DFT results

compound & case & theory & remark & result \\
\hline
HfO$_{2}$ (polar orthorhombic Pca2₁) doped with Sr on 3.12% of the cation sublattice and charge-balanced by vacancies on 1.56% of O sites & (111) film with ε$_{xx}$ = ε$_{yy}$ = +1% in the film plane, one Hf$_{31}$SrO$_{63}$ SQS supercell, homogeneous reversal via space group Pbcm, O atoms traversing the cation planes & r²SCAN & not checked against measurements & ferroelectric switching energy barrier 175.6 meV per formula unit; energy of the polarization-reversed state with respect to the starting state, for a fixed dopant arrangement -0.2 meV per formula unit; spontaneous polarisation along c, taken as half the switched charge 68.7 μC/cm² \\
w-Al$_{0.75}$Sc$_{0.25}$N:Y with Y at 16.7% of cation sites & unstressed, one Al$_{28}$Sc$_{12}$Y$_{8}$N$_{48}$ SQS, uniform polarity inversion across the flat-layer hexagonal state & r2SCAN+rVV10 & not checked against measurements & ferroelectric switching energy barrier 117.6 meV per formula unit; energy of the polarization-reversed state with respect to the starting state, for a fixed dopant arrangement -1.9 meV per formula unit \\
Ga- and Ta-codoped o-Hf$_{0.5}$Zr$_{0.5}$O$_{2}$ (Pca2₁), Ga at 6.25% and Ta at 6.25% of the cation sublattice & zero external stress, one special quasi-random Hf$_{14}$Zr$_{14}$Ga$_{2}$Ta$_{2}$O$_{64}$ cell, domain-wall-free switching with interchange of the spacer and polar layers & GGA-PBEsol & not checked against measurements; another path to the same state is lower & ferroelectric switching energy barrier 66.8 meV per formula unit \\
HfO$_{2}$ (polar orthorhombic, Pca2_1) with Ca on 3.12% of cation sites and O-site vacancies of which 1.56% of O sites are compensating and 1.56% uncompensated & zero external stress, one special quasi-random Hf$_{31}$CaO$_{62}$ cell, domain-wall-free switching with interchange of the spacer and polar layers & GGA-PBEsol & not checked against measurements & ferroelectric switching energy barrier 68.5 meV per formula unit; energy of the polarization-reversed state with respect to the starting state, for a fixed dopant arrangement 19.2 meV per formula unit; spontaneous polarisation along c, taken as half the switched charge 53.7 μC/cm² \\
wurtzite Al0.75Sc0.25N with B on 8.33% of the cation sites & (0001) film at -2% biaxial strain, one quasi-random Al32Sc12B4N48 cell, lowest unconstrained path found for polarization reversal in 48 formula units & HSE06 on r2SCAN+rVV10 geometries & not checked against measurements & ferroelectric switching energy barrier 51.4 meV per formula unit \\
w-AlN:Sc with Sc at 16.7% of cation sites & (0001) layer, -2% biaxial strain, one quasi-random Al$_{40}$Sc$_{8}$N$_{48}$ structure, lowest polarization-inversion path found with no constraint on the path, 48 formula units & HSE06 on r2SCAN+rVV10 geometries & not checked against measurements & ferroelectric switching energy barrier 81.4 meV per formula unit \\
polar orthorhombic (Pca21) HfO2 & (001) film at -2% biaxial strain, lowest unconstrained path found for polarization reversal in 32 formula units & LDA & not checked against measurements & ferroelectric switching energy barrier 34.0 meV per formula unit \\
Hf$_{0.5}$Zr$_{0.5}$O$_{2}$ (polar orthorhombic Pca2₁) doped with Y on 6.25% of the cation sublattice and charge-balanced by vacancies on 1.56% of O sites & (111)-oriented film at -1% epitaxial strain, biaxial, one Hf$_{15}$Zr$_{15}$Y$_{2}$O$_{63}$ special quasirandom structure, uniform switching in which polar layers become spacers and vice versa & LDA & not checked against measurements & ferroelectric switching energy barrier 43.2 meV per formula unit; energy of the polarization-reversed state with respect to the starting state, for a fixed dopant arrangement 20.0 meV per formula unit; spontaneous polarisation along c, taken as half the switched charge 52.8 μC/cm² \\